Compound, Case, Method, Remark, Result
"native cobalt oxide, modelled as wurtzite CoO(0001) with 5.7 bridging OH/nm²", "reaction Ru(cymene)(chd) → C16H21Ru* + H* (by C-H scission, and then H2O leaves to the gas, taking the surface's OH with it; Ru(cymene)(chd) = (1,3-cyclohexadiene)(p-cymene)ruthenium), A = 1.40 nm², P = 10 Pa", transition-state theory on optB88-vdW//r2SCAN+rVV10, r2SCAN+rVV10 missed its lab check on sticking probabilities; a lower path may exist; an upper limit; this method nearly closes the oxide's gap; with estimated vibrations, "log10 of the net rate per site in s⁻¹, ignoring competing reactions (150 °C) -3.1; log10 of the net rate per site in s⁻¹, ignoring competing reactions (250 °C) -2.8; log10 of the net rate per site in s⁻¹, ignoring competing reactions (350 °C) -2.7; log10 of the net rate per site in s⁻¹, ignoring competing reactions (450 °C) -2.7"
bare Ru(0001) slab, "reaction Ru(tmm)(CO)3 → C7H5O3Ru* + H* (by C-H scission; Ru(tmm)(CO)3 = tricarbonyl(trimethylenemethane)ruthenium) at a full inhibitor layer of acetone (bound by acetone → C3H5O* + ½ H2; 4.4 per nm²), A = 1.57 nm², P = 10 Pa", transition-state theory on rev-vdW-DF2//r2SCAN+rVV10, "not checked against measurements; an unconfirmed saddle; the inhibitors move aside, over an unknown barrier; with estimated vibrations", log10 of the rate constant of the reaction from the adsorbed state in s⁻¹ (250 °C) -0.3
"pristine cubic TaN(100), distorted", "inhibitor layer of butylphosphonic acid (bound by BuPO3H2 → PC4H10O3* + ½ H2), surface cell area 1.54 nm², 0.6 molecules nm⁻²", r2SCAN+rVV10, its electronic state is in doubt; r2SCAN+rVV10's magnetism here may be an artefact, mean length of the O-Ta bonds to the surface 2.11 Å; mean Bader charge of a molecule's largest adsorbed fragment -0.75 e; change in the cell's dipole moment from the uninhibited surface (positive if its positive end points outward) 0.37 e Å
a-HfO2 with a surface OH coverage of 6.7 per nm², "reaction O-H* + GaMe3 → O-GaMe2* + CH4 (GaMe3 = trimethylgallium) at a full inhibitor layer of butanethiol (bound by BuSH + OH* → C4H9S* + H2O; 3.3 per nm²), less one molecule per cell,, A = 1.19 nm², P = 10 Pa", transition-state theory on HSE06-D3(BJ)//r2SCAN+rVV10, not checked against measurements; one patch of a glass that a learned potential made; with estimated vibrations, "log10 of the net rate per site in s⁻¹, ignoring competing reactions (150 °C) -1.3; log10 of the net rate per site in s⁻¹, ignoring competing reactions (250 °C) -1.4; log10 of the net rate per site in s⁻¹, ignoring competing reactions (350 °C) -1.5"
bare W(110) slab, "reaction Hf(NMe2)4 → Hf(NMe2)3* + NMe2* (Hf(NMe2)4 = tetrakis(dimethylamido)hafnium) at a full inhibitor layer of benzoic acid (bound by PhCOOH → C7H5O2* + ½ H2; 2.0 per nm²), 1.48 nm² periodic slab model", r2SCAN+rVV10, "the inhibitors move aside, over an unknown barrier", Bader charge of the reacting W atom at the transition state 0.26 e; Bader charge of the reacting Hf atom at the transition state 2.46 e; Bader charge of the reacting N atom at the transition state -1.15 e
amorphous MoO3 with 4.1 OH per nm² (a model of molybdenum's native oxide), "tetrakis(dimethylamido)hafnium adsorbed on a full inhibitor layer of butylphosphonic acid (bound by BuPO3H2 + OH* → PC4H10O3* + H2O; 3.4 per nm²), 1.46 nm² cell", rev-vdW-DF2//r2SCAN+rVV10, not checked against measurements; includes a rearrangement of the surface; its electronic state is in doubt; one patch of a glass that a learned potential made, molecular adsorption energy (negative if bound) -1.02 eV
a-SiO2 with a surface OH coverage of 4.1 per nm², "reaction O-H* + Ru(tmm)(CO)3 → O-Ru(CO)3(tmm·H)* (Ru(tmm)(CO)3 = tricarbonyl(trimethylenemethane)ruthenium) at a full inhibitor layer of phenylphosphonic acid (bound by PhPO3H2 + OH* → PC6H6O3* + H2O; 3.4 per nm²), less one molecule per cell,, A = 1.45 nm², P = 10 Pa", transition-state theory on rev-vdW-DF2//r2SCAN+rVV10, not checked against measurements; one patch of a glass that a learned potential made; the slab has a lower form; with estimated vibrations, log10 of the rate constant of the reaction from the adsorbed state in s⁻¹ (250 °C) -3.3
bare Cu(111), "HfCl4 adsorbed on a full inhibitor layer of FC6H4NH2 (bound by FC6H4NH2 → C6H5NF* + ½ H2; 5.4 per nm²), less one molecule per cell,, 1.48 nm² cell", r2SCAN+rVV10, not checked against measurements, molecular adsorption energy (negative if bound) -0.48 eV
clean TiN (100) facet, "SiH3(NSi2H6) adsorbed on a full inhibitor layer of aniline (bound by aniline → C6H6N* + ½ H2; 4.5 per nm²), A = 1.78 nm², P = 10 Pa", transition-state theory on rev-vdW-DF2//r2SCAN+rVV10, not checked against measurements; its electronic state is in doubt; with estimated vibrations, "log10 of the equilibrium fractional coverage by the intact molecule, ignoring reactions (250 °C) -9.9"
dimerized Si(100)-(2×1) slab bearing one OH per dimer along one side of the row and one H per dimer along the other, "HfCl4 adsorbed on a full inhibitor layer of (dimethylamino)trimethylsilane (bound by SiMe3(NMe2) + H* → SiC3H9* + C2H7N; 3.4 per nm²), less one molecule per cell,, 1.18 nm² periodic slab model", optB88-vdW//r2SCAN+rVV10, not checked against measurements, molecular adsorption energy (negative if bound) -1.08 eV
"hydroxylated hexagonal La2O3(0001), with 10.0 OH per nm²", "reaction O-H* + MoCl5 → O-MoCl4* + HCl at a full inhibitor layer of butanethiol (bound by BuSH + OH* → C4H9S* + H2O; 5.8 per nm²), 1.20 nm² cell", rev-vdW-DF2//r2SCAN+rVV10, "not checked against measurements; from a constrained structure, not a true saddle; the slab has a lower form; the surface has many forms, and lower ones may exist", "transition-state energy (relative to the separated reactants) 4.25 eV; activation barrier (from the adsorbed state) 4.71 eV; shift of the transition-state energy by the inhibitor (inhibited less uninhibited surface, each at its best site) 7.54 eV"
"AlN(0001), with NH2 on three in four of the top Al atoms and NH3 on the rest, carrying the product of N-H* + RuCp2 → N-Ru(C5H5)* + CpH", "reaction Ru(C5H5)* + H2 → RuH* + CpH, 1.00 nm² cell, gas at 10 Pa", transition-state theory on r2SCAN+rVV10, not checked against measurements; a structure isn't fully relaxed; the polar slab has an unscreened field; the reference surface relaxed to a lower form, Arrhenius activation energy of desorption of the gaseous product (250 °C) 2.27 eV; log10 of the prefactor of desorption of the gaseous product in s⁻¹ (250 °C) 18.0; log10 of the rate constant of desorption of the gaseous product in s⁻¹ (250 °C) -3.8